compound	space group	system	functional	result
Sm₃Au₃Bi₄	I4̄3d, no. 220	-	r2SCAN	E_f -0.82 eV/atom
Cs2ZrBi2	Ibam	(110) surface	r2SCAN	E_surf 0.15 J/m^2